SevenNet-l3i5 (machine-learned potential) run on Ga3Al3AsP5 in P1, at 1.5 GPa finished: volume = 20.8 Å³ per atom